Simulation summary

| Formula | System | Functional | Remark | Surface excess stress parallel to the cell edge of length 5.23 Å (positive values indicate tension) [N/m] | Surface stress component perpendicular to the 5.23 Å axis (positive in tension) [N/m] | Unsigned shear surface stress along the cell's 5.23 Å side [N/m] |
|---|---|---|---|---|---|---|
| a free-standing (101) film of 5 cation layers cut from monoclinic (P21/c) ZrO2 | bare | r2SCAN+rVV10 | not checked against measurements | 1.75 | 0.33 | 1.00 |